Calculated properties

PBEsol gives C15 NbCo2 (space group Fd-3m) (+2% biaxial strain in the (001) plane) (remark: without LO-TO splitting) a highest-frequency Γ mode without LO–TO splitting of 352 cm-1.

PET-OMat-S+D3(BJ) (machine-learned potential) gives BFCl2 (space group Cmcm) (at 3 GPa) (remark: without LO-TO splitting) a highest-frequency Γ mode without LO–TO splitting of 1223 cm-1.

PBEsol gives MgSmZn (space group P-62m) a computed bandgap energy of 0.00 eV.

r²SCAN+D3(BJ) predicts that ZrSnPtTe6 (space group Cm) has a min. optical phonon freq. at Γ (imag. as negative) of 41.56 cm-1.

r2SCAN predicts that SrNi2Al9 (space group P6/mmm) has an electron-phonon resistivity at 300 K of 20.0 μΩ cm.

r²SCAN+D3(BJ)-ATM gives LiRhS2 (space group P-3m1) a computed bandgap energy of 1.06 eV.

Experiment gives unstrained GeO2 (rutile, P42/mnm) a highest zone-centre phonon of 870 cm⁻¹ (single crystal, B2g, Raman). r2SCAN predicts that α-PbO2-type GeO2 (+1.5% biaxial strain in the (001) plane, other dimensions held) (remark: without LO-TO splitting) has a highest-frequency Γ mode without LO–TO splitting of 781 cm-1.

r2SCAN predicts that BaSrMg4Ag6 (space group P6/mmm) (+1.5% biaxial strain in the (10-10) plane) has a c-axis length of 9.016 angstrom, a ρ_calc of 5.631 g/cm^3, an average nearest-neighbor distance ⟨dNN⟩ of 2.938 angstrom, a min. Mg–1NN distance of 2.816 angstrom, a d_max from Mg to its first coordination shell of 2.880 angstrom and a perpendicular strain ε⊥ along the (10-10) normal of -1.025 %.